Calculated properties

| Compound | Symmetry | Case | Method | Volume [Å³ per atom] |
|---|---|---|---|---|
| AuCa$_2$Sb | Fm$\bar{3}$m, #225 | - | DFT (LDA) | 24.3 |
| MoCo3Al2 | P4/mmm | - | DFT-PBEsol | 11.6 |
| B1 aluminium phosphide | - | - | DFT-HSE06 | 15.9 |
| TaMo | Fd-3m | - | DFT (LDA) | 15.9 |
| Al$_2$Ta | Pmmn, #59 | - | DFT-PBEsol | 16.7 |
| ZnCdSeTe | I2$_1$2$_1$2$_1$, #24 | 6 GPa | DFT-PBEsol | 25.4 |
| Pd$_2$LaBaP$_2$ | P$\bar{3}$m1, #164 | 6 GPa | PET-MAD-S 1.6 (machine-learned potential) | 21.1 |
| CoIrRuTa | Pmmm, #47 | - | SOGGA | 13.5 |